- clean Ag(111), ordered monolayer of the thiol C11H24OS (R-SH → RS* + ½ H2, R = 11-hydroxyundecyl), 4.63 molecules per square nanometre, with 1 in the computational cell: optB88-vdW on rev-vdW-DF2 geometries (remark: not checked against measurements; noisy by about 0.05 eV) work function of the uncoated surface 4.80 eV
- clean Al(111), ordered monolayer of the carboxylic acid C9H18O2 (R-COOH → RCOO* + ½ H2, R = octyl), 4.84 molecules per square nanometre, with 1 in the computational cell: r²SCAN+rVV10 on rev-vdW-DF2 geometries (remark: not checked against measurements) work function of the uncoated surface 4.21 eV
- clean W(110), ordered monolayer of the phosphonic acid C18H39O3P (R-PO(OH)2 → RPO3H* + ½ H2, R = octadecyl), 3.54 molecules per square nanometre, with 1 in the computational cell: optB88-vdW on rev-vdW-DF2 geometries (remark: not checked against measurements; noisy by about 0.05 eV) work function of the uncoated surface 5.05 eV
- bare RuO2(110), ordered monolayer of the amine C18H39N (R-NH2 → RNH2*, R = octadecyl), 3.4 molecules per nm², 2 per cell: BEEF-vdW on rev-vdW-DF2 geometries (remark: not checked against measurements; r2SCAN+rVV10's magnetism here may be an artefact) work function of the uncoated surface 5.79 eV